Simulation summary

| crystal | system | theory | remark | result |
|---|---|---|---|---|
| short-circuited Ta(110)/wurtzite GaN(0001)/Ta(110) capacitor | 8 cation planes thick, bcc Ta strained to fit the film, single domain | r2SCAN+rVV10 | not checked against measurements; an interface reacted | out-of-plane strain at the film centre with respect to bulk constrained to the same in-plane lattice 0.1 % |
| shorted parallel-plate capacitor made of (0001)-oriented WZ GaN and (111)-oriented, tantalum-terminated TaC electrodes | 8 cation layers thick, rock-salt TaC strained to match the film, single domain | r2SCAN+rVV10 | not checked against measurements; an interface reacted | out-of-plane strain at the film centre with respect to bulk constrained to the same in-plane lattice -0.2 % |
| TiN(001)/P4mm-BaTiO3(001)/TiN(001) capacitor under short-circuit boundary conditions | 16 cation planes thick, ending in TiO2 below and BaO above, rock-salt TiN strained to fit the film, abrupt single-domain model, polarized away from the top interface | r2SCAN+rVV10 | not checked against measurements; the electrode is strained by up to 6.1% | out-of-plane strain at the film centre with respect to bulk constrained to the same in-plane lattice 0.0 % |
| metal-ferroelectric-metal stack of (001)-oriented P4mm KNbO3 and Pt(001) electrodes at zero bias | 17 cation planes thick, ending in NbO2, fcc Pt strained to fit the film, abrupt single-domain model | r2SCAN+rVV10 | not checked against measurements | out-of-plane strain at the film centre with respect to bulk constrained to the same in-plane lattice -0.6 %; bulk ⟨Δz⟩ (mean out-of-plane polar cation–anion offset) 0.14 Å |
| a shorted capacitor of tetragonal (P4mm) BaTiO3 (001) between SrO-ended SrRuO3(001) electrodes | 17 cation planes thick, ending in TiO2, cubic perovskite SrRuO3 strained to fit the film, abrupt single-domain model, with Zr in place of all the outermost cations at its top interface, polarized away from the top interface | r2SCAN+rVV10 | not checked against measurements | out-of-plane strain at the film centre with respect to bulk constrained to the same in-plane lattice -0.7 %; bulk ⟨Δz⟩ (mean out-of-plane polar cation–anion offset) 0.14 Å |
| metal-ferroelectric-metal stack of (001)-oriented P4mm KNbO3 and Ir(001) electrodes at zero bias | 17 cation planes thick, ending in KO, fcc Ir strained to fit the film, abrupt single-domain model | r2SCAN+rVV10 | not checked against measurements | out-of-plane strain at the film centre with respect to bulk constrained to the same in-plane lattice -0.5 %; bulk ⟨Δz⟩ (mean out-of-plane polar cation–anion offset) 0.14 Å |
| metal-ferroelectric-metal stack of (001)-oriented P4mm PbTiO3 and Cr(001) electrodes at zero bias | 17 cation planes with TiO2 outermost, Cr in the bcc structure strained to the film's in-plane cell, sharp-interface monodomain model | r2SCAN+rVV10 | not checked against measurements | out-of-plane strain at the film centre with respect to bulk constrained to the same in-plane lattice -1.4 %; bulk ⟨Δz⟩ (mean out-of-plane polar cation–anion offset) 0.41 Å |
| shorted parallel-plate capacitor made of (0001)-oriented WZ GaN and (111)-oriented, hafnium-terminated HfN electrodes | 8 cation layers thick, rock-salt HfN strained to match the film, single domain | r2SCAN+rVV10 | not checked against measurements; an interface reacted | out-of-plane strain at the film centre with respect to bulk constrained to the same in-plane lattice -0.4 % |
| a shorted capacitor of wurtzite Al0.67Sc0.33N (0001) between Zr-ended ZrB2(0001) electrodes | 8 cation planes thick, ordered alloy with zigzag chains of the rarer cation, AlB2-type ZrB2 strained to fit the film, abrupt single-domain model | r2SCAN+rVV10 | not checked against measurements | out-of-plane strain at the film centre with respect to bulk constrained to the same in-plane lattice 1.0 %; bulk ⟨Δz⟩ (mean out-of-plane polar cation–anion offset) 0.50 Å |
| a shorted capacitor of tetragonal (P4mm) BaTiO3 (001) between Co-ended CoAl(001) electrodes | 17 cation planes thick, ending in TiO2, CsCl-type CoAl strained to fit the film, abrupt single-domain model | r2SCAN+rVV10 | not checked against measurements | out-of-plane strain at the film centre with respect to bulk constrained to the same in-plane lattice -0.4 %; bulk ⟨Δz⟩ (mean out-of-plane polar cation–anion offset) 0.14 Å |